First-principles data

non-crystalline In–Ga–Zn oxide with [In]:[Ga]:[Zn] = 10:1:1, O atom (bonded to 2 In and 1 Ga; 3.17 Å from the defect) at an O vacancy (charge 0; the missing O was bonded to 2 In, 1 Ga and 1 Zn; nearest metals In at 1.4 Å, Ga at 1.7 Å, In at 2.5 Å, Zn at 2.6 Å and In at 3.5 Å) by LAK on r2SCAN geometries (remark: such values missed their lab check; a learned potential made the glass) → electric quadrupole coupling constant C_Q of the O-17 nucleus -3.68 MHz
amorphous In-Ga oxide (In:Ga = 1:2), O atom (bonded to 1 In and 2 Ga at 1.89 to 2.20 Å), defect-free, quenched sample 3 by r2SCAN meta-GGA (remark: such values missed their lab check; a learned potential made the glass) → electric quadrupole coupling constant C_Q of the O-17 nucleus 4.61 MHz, quadrupolar asymmetry parameter ηQ 0.49
amorphous In-Zn mixed oxide with a molar In-to-Zn ratio of 5:1, O atom (bonded to 2 In and 2 Zn; 3.31 Å from the defect) at an O vacancy holding one H (charge -1; as H on metal; the missing O was bonded to 4 In; nearest metals In at 1.9 Å, In at 2.0 Å, In at 2.3 Å, In at 2.9 Å and Zn at 3.7 Å) by HSE06 on r2SCAN geometries (remark: such values missed their lab check; a learned potential made the glass; it may ionize in a larger cell; metals trap two of the electrons, and in HSE06 such forms are almost never as stable as charge +1) → electric quadrupole coupling constant C_Q of the O-17 nucleus -3.34 MHz
amorphous Ga-Zn oxide (Ga:Zn = 5:1), O atom (bonded to 2 Ga and 1 Zn; 2.38 Å from the defect) at interstitial H (charge -1; as H on metal; nearest metals Ga at 1.6 Å, Ga at 1.6 Å, Ga at 2.9 Å, Ga at 3.0 Å and Ga at 3.3 Å) by r2SCAN meta-GGA (remark: such values missed their lab check; a learned potential made the glass; usually not the lowest form at this charge) → electric quadrupole coupling constant C_Q of the O-17 nucleus 6.51 MHz, quadrupolar asymmetry parameter ηQ 0.42
amorphous In-Ga mixed oxide with a molar In-to-Ga ratio of 2:1, O atom (bonded to 3 In and 1 Ga; 3.89 Å from the defect) at an O vacancy (charge 0; the missing O was bonded to 2 In and 1 Ga; nearest metals In at 1.7 Å, Ga at 1.9 Å, In at 2.4 Å, In at 3.4 Å and In at 3.4 Å) by LAK on r2SCAN geometries (remark: such values missed their lab check; a learned potential made the glass; it may ionize in a larger cell) → electric quadrupole coupling constant C_Q of the O-17 nucleus -3.35 MHz
amorphous In-Ga mixed oxide with a molar In-to-Ga ratio of 1:1, O atom (neighbours Ga at 1.98 Å (which has 5 O), In at 2.15 Å (6 O), In at 2.17 Å (6 O), In at 2.25 Å (5 O); 2.03 Å from the defect) at an O vacancy holding one H (charge +1; as H on metal; the missing O was bonded to 2 In and 2 Ga; nearest metals Ga at 1.6 Å, In at 2.2 Å, In at 2.3 Å, Ga at 2.6 Å and Ga at 3.6 Å) by r2SCAN meta-GGA (remark: such values missed their lab check; a learned potential made the glass) → electric quadrupole coupling constant C_Q of the O-17 nucleus 2.74 MHz, quadrupolar asymmetry parameter ηQ 0.74
non-crystalline In–Ga–Zn oxide with [In]:[Ga]:[Zn] = 3:2:1, O atom (bonded to 1 In, 1 Ga and 1 Zn; to 1 In, 1 Ga and 2 Zn without the defect; 2.74 Å from the defect) at an O vacancy (charge +2; the missing O was bonded to 3 In; nearest metals In at 2.0 Å, In at 2.3 Å, In at 2.4 Å, Ga at 3.1 Å and Ga at 3.4 Å) by LAK on r2SCAN geometries (remark: such values missed their lab check; a learned potential made the glass) → electric quadrupole coupling constant C_Q of the O-17 nucleus 4.71 MHz
amorphous In-Zn mixed oxide with a molar In-to-Zn ratio of 1:1, O atom (bonded to 4 In; 3.97 Å from the defect) at an O vacancy with one H 2.3 Å away (charge -1; as H on metal; the missing O was bonded to 1 In and 3 Zn; the metals nearest to the vacant site are In at 1.9 Å, Zn at 2.0 Å, Zn at 2.2 Å, Zn at 2.2 Å and In at 3.0 Å) by r2SCAN meta-GGA (remark: such values missed their lab check; a learned potential made the glass; it may ionize in a larger cell; metals trap two of the electrons, and in HSE06 such forms are almost never as stable as charge +1) → electric quadrupole coupling constant C_Q of the O-17 nucleus 2.36 MHz, quadrupolar asymmetry parameter ηQ 0.64
amorphous In-Ga mixed oxide with a molar In-to-Ga ratio of 1:5, O atom (bonded to 1 In and 2 Ga; 2.50 Å from the defect) at an O vacancy (charge +2; the missing O was bonded to 3 Ga; nearest metals Ga at 1.9 Å, Ga at 2.2 Å, Ga at 2.8 Å, Ga at 3.0 Å and Ga at 3.3 Å) by r2SCAN meta-GGA (remark: such values missed their lab check; a learned potential made the glass; includes a lasting rearrangement of the glass; the sign means little, as η is near 1) → electric quadrupole coupling constant C_Q of the O-17 nucleus -4.38 MHz, quadrupolar asymmetry parameter ηQ 0.97
amorphous In-Ga-Zn oxide (In:Ga:Zn = 2:1:2), O atom (bonded to 2 In, 1 Ga and 1 Zn; 3.35 Å from the defect) at interstitial H (charge -1; as a hydroxyl; nearest metals Ga at 2.3 Å, Ga at 2.5 Å, Ga at 2.6 Å, Zn at 2.6 Å and In at 2.6 Å) by r2SCAN meta-GGA (remark: such values missed their lab check; a learned potential made the glass; metals trap two of the electrons, and in HSE06 such forms are almost never as stable as charge +1; includes a lasting rearrangement of the glass) → electric quadrupole coupling constant C_Q of the O-17 nucleus -1.90 MHz, quadrupolar asymmetry parameter ηQ 0.55
non-crystalline In–Ga–Zn oxide with [In]:[Ga]:[Zn] = 1:3:2, O atom (bonded to 1 In, 1 Ga and 2 Zn; 2.87 Å from the defect) at interstitial H (charge +1; as a hydroxyl; nearest metals Ga at 2.4 Å, In at 2.5 Å, In at 2.5 Å, Zn at 2.7 Å and Ga at 2.9 Å) by HSE06 on r2SCAN geometries (remark: such values missed their lab check; a learned potential made the glass) → electric quadrupole coupling constant C_Q of the O-17 nucleus -3.72 MHz
amorphous Ga-Zn mixed oxide with a molar Ga-to-Zn ratio of 1:2, O atom (bonded to 1 Ga and 3 Zn at 1.84 to 2.19 Å), defect-free quenched configuration #5 by r2SCAN meta-GGA (remark: such values missed their lab check; a learned potential made the glass) → electric quadrupole coupling constant C_Q of the O-17 nucleus -2.06 MHz, quadrupolar asymmetry parameter ηQ 0.60
non-crystalline In–Ga–Zn oxide with [In]:[Ga]:[Zn] = 1:3:6, O atom (bonded to 4 Zn; 3.19 Å from the defect) at interstitial H (charge +1; as a hydroxyl; nearest metals Ga at 2.4 Å, Zn at 2.6 Å, Zn at 2.6 Å, Ga at 2.8 Å and Zn at 3.1 Å) by LAK on r2SCAN geometries (remark: such values missed their lab check; a learned potential made the glass; the sign means little, as η is near 1) → electric quadrupole coupling constant C_Q of the O-17 nucleus -1.78 MHz
amorphous Ga-Zn mixed oxide with a molar Ga-to-Zn ratio of 2:1, O atom (bonded to 3 Ga; 3.01 Å from the defect) at an O vacancy (charge 0; the missing O was bonded to 2 Ga and 1 Zn; nearest metals Ga at 1.5 Å, Ga at 1.6 Å, Zn at 1.6 Å, Zn at 3.7 Å and Ga at 3.8 Å) by HSE06 on r2SCAN geometries (remark: such values missed their lab check; a learned potential made the glass) → electric quadrupole coupling constant C_Q of the O-17 nucleus 4.71 MHz
amorphous In-Ga-Zn oxide (In:Ga:Zn = 4:1:1), O atom (bonded to 4 In; 3.94 Å from the defect) at an O vacancy holding one H (charge +1; as H on metal; the missing O was bonded to 3 In; nearest metals In at 2.1 Å, In at 2.3 Å, In at 2.5 Å, In at 3.1 Å and In at 3.2 Å) by LAK on r2SCAN geometries (remark: such values missed their lab check; a learned potential made the glass) → electric quadrupole coupling constant C_Q of the O-17 nucleus -1.96 MHz
non-crystalline In–Ga–Zn oxide with [In]:[Ga]:[Zn] = 1:4:1, O atom (neighbours Ga at 1.86 Å (which has 4 O), Ga at 1.87 Å (4 O), In at 2.10 Å (4 O); 2.46 Å from the defect) at interstitial H (charge -1; as H on metal; nearest metals Ga at 1.8 Å, In at 1.9 Å, Ga at 2.8 Å, Ga at 3.0 Å and Zn at 3.2 Å) by r2SCAN meta-GGA (remark: such values missed their lab check; a learned potential made the glass; usually not the lowest form at this charge) → electric quadrupole coupling constant C_Q of the O-17 nucleus 3.19 MHz, quadrupolar asymmetry parameter ηQ 0.37
non-crystalline In–Ga–Zn oxide with [In]:[Ga]:[Zn] = 1:1:4, O atom (bonded to 1 In and 3 Zn; 3.58 Å from the defect) at interstitial H (charge -1; as H on metal; nearest metals Zn at 1.9 Å, In at 1.9 Å, Zn at 2.2 Å, Zn at 2.5 Å and Zn at 3.2 Å) by HSE06 on r2SCAN geometries (remark: such values missed their lab check; a learned potential made the glass; usually not the lowest form at this charge; includes a lasting rearrangement of the glass; the sign means little, as η is near 1) → electric quadrupole coupling constant C_Q of the O-17 nucleus -2.69 MHz
amorphous In-Zn mixed oxide with a molar In-to-Zn ratio of 2:1, O atom (bonded to 3 In and 1 Zn at 1.96 to 2.44 Å), defect-free quenched configuration #3 by r2SCAN meta-GGA (remark: such values missed their lab check; a learned potential made the glass; the sign means little, as η is near 1) → electric quadrupole coupling constant C_Q of the O-17 nucleus -3.16 MHz, quadrupolar asymmetry parameter ηQ 0.93
amorphous In-Zn oxide (In:Zn = 1:2), O atom (bonded to 1 In and 3 Zn at 1.98 to 2.33 Å), defect-free, quenched sample 5 by HSE06 on r2SCAN geometries (remark: such values missed their lab check; a learned potential made the glass) → electric quadrupole coupling constant C_Q of the O-17 nucleus 3.72 MHz
glassy In2O3, O atom (bonded to 3 In; 3.13 Å from the defect) at an O vacancy (charge +2; the missing O was bonded to 3 In; nearest metals In at 2.1 Å, In at 2.2 Å, In at 2.4 Å, In at 2.8 Å and In at 3.3 Å) by r2SCAN meta-GGA (remark: such values missed their lab check; a learned potential made the glass) → electric quadrupole coupling constant C_Q of the O-17 nucleus 6.68 MHz, quadrupolar asymmetry parameter ηQ 0.35
non-crystalline In–Ga–Zn oxide with [In]:[Ga]:[Zn] = 2:1:3, O atom (bonded to 1 Ga and 3 Zn; 3.24 Å from the defect) at an O vacancy holding one H (charge -1; as H on metal; the missing O was bonded to 3 In; nearest metals In at 2.1 Å, In at 2.6 Å, In at 2.6 Å, Ga at 2.6 Å and Ga at 3.1 Å) by r2SCAN meta-GGA (remark: such values missed their lab check; a learned potential made the glass; the structure isn't a minimum in HSE06; it may ionize in a larger cell; metals trap two of the electrons, and in HSE06 such forms are almost never as stable as charge +1) → electric quadrupole coupling constant C_Q of the O-17 nucleus -1.29 MHz, quadrupolar asymmetry parameter ηQ 0.86
amorphous Ga-Zn mixed oxide with a molar Ga-to-Zn ratio of 1:1, O atom (bonded to 1 Ga and 2 Zn; 3.86 Å from the defect) at interstitial H (charge +1; as a hydroxyl; nearest metals Zn at 2.4 Å, Zn at 2.5 Å, Zn at 2.5 Å, Ga at 3.0 Å and Zn at 3.0 Å) by LAK on r2SCAN geometries (remark: such values missed their lab check; a learned potential made the glass) → electric quadrupole coupling constant C_Q of the O-17 nucleus 4.86 MHz
non-crystalline In–Ga–Zn oxide with [In]:[Ga]:[Zn] = 3:1:1, O atom (bonded to 3 In; 3.20 Å from the defect) at interstitial H (charge +1; as a hydroxyl; nearest metals Ga at 2.4 Å, In at 2.6 Å, Ga at 2.6 Å, In at 2.9 Å and In at 2.9 Å) by HSE06 on r2SCAN geometries (remark: such values missed their lab check; a learned potential made the glass) → electric quadrupole coupling constant C_Q of the O-17 nucleus 4.98 MHz
amorphous In-Zn mixed oxide with a molar In-to-Zn ratio of 1:3, O atom (bonded to 1 In and 2 Zn; 2.72 Å from the defect) at interstitial H (charge +1; as a hydroxyl; nearest metals Zn at 2.2 Å, Zn at 2.5 Å, In at 2.7 Å, In at 2.8 Å and Zn at 2.8 Å) by r2SCAN meta-GGA (remark: such values missed their lab check; a learned potential made the glass) → electric quadrupole coupling constant C_Q of the O-17 nucleus 3.54 MHz, quadrupolar asymmetry parameter ηQ 0.46